Q: What does r²SCAN-D4//ωB97X-D3(BJ) give for the gas-phase dissociation GeH2MeCl → GeH2Me + Cl (remark: not checked against measurements)?
A: The bond dissociation energy at 0 K is 4.19 eV.

Q: What does CCSD(T)//ωB97X-D3(BJ) give for the gas-phase dissociation Zr(NH2)2(NMe2) → Zr(NH2)2 + NMe2 (remark: not checked against measurements; a ground state's spin is unsure)?
A: The bond dissociation energy at 0 K is 4.12 eV.

Task: estimate the CCSD(T)//ωB97X-D3(BJ) result for the gas-phase bond fission of CdCl2 yielding CdCl + Cl (remark: not checked against measurements).
Answer: bond dissociation energy at 0 K 3.87 eV

Task: estimate the B2GP-PLYP-D3(BJ)//ωB97X-D3(BJ) result for the gas-phase dissociation ZnEt2(NHMe2) → ZnEt2 + HNMe2 (remark: not checked against measurements).
Answer: bond dissociation energy at 0 K 0.45 eV

Task: estimate the ωB97M-V//ωB97X-D3(BJ) result for the gas-phase dissociation [AlMe2Cl]2 → AlMe2Cl + AlMe2Cl (remark: not checked against measurements).
Answer: bond dissociation energy at 0 K 1.31 eV

Q: What does PBE0-D3(BJ)//ωB97X-D3(BJ) give for the gas-phase dissociation WF5 → WF4 + F (remark: not checked against measurements)?
A: The bond dissociation energy at 0 K is 4.69 eV.

Q: What does ωB97M-V//ωB97X-D3(BJ) give for the gas-phase bond fission of AsHF yielding AsF + H (remark: not checked against measurements)?
A: The bond dissociation energy at 0 K is 2.79 eV.

Task: estimate the PBE0-D3(BJ)//ωB97X-D3(BJ) result for the gas-phase dissociation WEtF5 → WF5 + C2H5 (remark: not checked against measurements).
Answer: bond dissociation energy at 0 K 1.91 eV

Q: What does PBE0-D3(BJ)//ωB97X-D3(BJ) give for the reaction PdH(g) → Pd(g) + H(g) (remark: not checked against measurements)?
A: The bond dissociation energy at 0 K is 2.30 eV.

Task: estimate the CCSD(T)//ωB97X-D3(BJ) result for the gas-phase dissociation GaH(NEtMe) → Ga(NEtMe) + H (remark: not checked against measurements).
Answer: bond dissociation energy at 0 K 1.29 eV

Q: What does B2GP-PLYP-D3(BJ)//ωB97X-D3(BJ) give for the gas-phase dissociation IrMe(CO)3 → IrMe(CO)2 + CO (remark: not checked against measurements)?
A: The bond dissociation energy at 0 K is 1.96 eV.

Q: What does r²SCAN-D4//ωB97X-D3(BJ) give for the gas-phase dissociation FeMe2 → FeMe + CH3 (remark: not checked against measurements)?
A: The bond dissociation energy at 0 K is 2.27 eV.

Q: What does B2GP-PLYP-D3(BJ)//ωB97X-D3(BJ) give for the gas-phase dissociation SnCl2Br → SnClBr + Cl (remark: not checked against measurements)?
A: The bond dissociation energy at 0 K is 1.79 eV.

Task: estimate the ωB97M-V//ωB97X-D3(BJ) result for the gas-phase bond fission of TaCl4(NSi2H6) yielding TaCl3(NSi2H6) + Cl (remark: not checked against measurements).
Answer: bond dissociation energy at 0 K 3.82 eV

Task: estimate the ωB97M-V//ωB97X-D3(BJ) result for AuCl(PH3)(g) dissociating to AuCl(g) and PH3(g) (remark: not checked against measurements).
Answer: bond dissociation energy at 0 K 2.26 eV

Task: estimate the ωB97M-V//ωB97X-D3(BJ) result for the gas-phase bond fission of BFBr yielding BF + Br (remark: not checked against measurements).
Answer: bond dissociation energy at 0 K 1.90 eV

Q: What does ωB97M-V//ωB97X-D3(BJ) give for the gas-phase bond fission of PtCl4 yielding PtCl3 + Cl (remark: not checked against measurements)?
A: The bond dissociation energy at 0 K is 1.61 eV.

Task: estimate the B2GP-PLYP-D3(BJ)//ωB97X-D3(BJ) result for the gas-phase bond fission of ClNO yielding NO + Cl (remark: not checked against measurements).
Answer: bond dissociation energy at 0 K 1.47 eV

Q: What does PBE0-D3(BJ)//ωB97X-D3(BJ) give for the gas-phase dissociation GeHMe3 → GeHMe2 + CH3 (remark: not checked against measurements)?
A: The bond dissociation energy at 0 K is 3.31 eV.

Q: What does r²SCAN-D4//ωB97X-D3(BJ) give for the gas-phase dissociation AuMe(PF3) → AuMe + PF3 (remark: not checked against measurements)?
A: The bond dissociation energy at 0 K is 1.61 eV.

Task: estimate the ωB97M-V//ωB97X-D3(BJ) result for the gas-phase dissociation AlMe2(SiCl3) → AlMe2 + SiCl3 (remark: not checked against measurements).
Answer: bond dissociation energy at 0 K 3.28 eV

Q: What does r²SCAN-D4//ωB97X-D3(BJ) give for the gas-phase bond fission of BF(NH3) yielding B(NH3) + F (remark: not checked against measurements)?
A: The bond dissociation energy at 0 K is 7.06 eV.

Q: What does PBE0-D3(BJ)//ωB97X-D3(BJ) give for the gas-phase dissociation Te(NMe2)2 → Te(NMe2) + NMe2 (remark: not checked against measurements)?
A: The bond dissociation energy at 0 K is 1.64 eV.

Task: estimate the ωB97M-V//ωB97X-D3(BJ) result for the gas-phase dissociation ZrCp2Cl → ZrCp2 + Cl (remark: not checked against measurements).
Answer: bond dissociation energy at 0 K 5.27 eV

Q: What does CCSD(T)//ωB97X-D3(BJ) give for the gas-phase dissociation NbO(OH) → Nb(OH) + O (remark: not checked against measurements; some of this molecule's thresholds have a large triples correction)?
A: The bond dissociation energy at 0 K is 7.63 eV.

Task: estimate the PBE0-D3(BJ)//ωB97X-D3(BJ) result for the gas-phase dissociation InEt2Cl → InEt2 + Cl (remark: not checked against measurements).
Answer: bond dissociation energy at 0 K 4.30 eV

Q: What does B2GP-PLYP-D3(BJ)//ωB97X-D3(BJ) give for the gas-phase dissociation SiH(NHtBu)2 → SiH(NHtBu) + NHtBu (remark: not checked against measurements)?
A: The bond dissociation energy at 0 K is 2.51 eV.

Q: What does B2GP-PLYP-D3(BJ)//ωB97X-D3(BJ) give for the gas-phase dissociation InMe3(NCMe) → InMe3 + MeCN (NCMe: acetonitrile) (remark: not checked against measurements)?
A: The bond dissociation energy at 0 K is 0.48 eV.

Task: estimate the CCSD(T)//ωB97X-D3(BJ) result for Bi(SH)2(g) dissociating to Bi(SH)(g) and SH(g) (remark: not checked against measurements).
Answer: bond dissociation energy at 0 K 1.89 eV

Q: What does r²SCAN-D4//ωB97X-D3(BJ) give for the gas-phase bond fission of SiF2ClBr yielding SiF2Br + Cl (remark: not checked against measurements)?
A: The bond dissociation energy at 0 K is 4.74 eV.

Q: What does PBE0-D3(BJ)//ωB97X-D3(BJ) give for the gas-phase dissociation SiF3O → SiF3 + O (remark: not checked against measurements)?
A: The bond dissociation energy at 0 K is 4.80 eV.

Q: What does ωB97M-V//ωB97X-D3(BJ) give for B(SiCl3)Cl2(g) dissociating to BCl2(g) and SiCl3(g) (remark: not checked against measurements)?
A: The bond dissociation energy at 0 K is 3.82 eV.